{"formula": "FrRhF4", "sg": "C2/c", "xc": "r2SCAN shifted to the HSE06 gap", "calculated E_onset − E_g [eV]": 0.12, "photon energy hν at the 10 per micron onset of direct absorption [eV]": 3.27, "α_dir(589 nm) [per μm]": 0.00, "photovoltaic efficiency limit of a 0.5 μm film from direct optical transitions [%]": 8.4}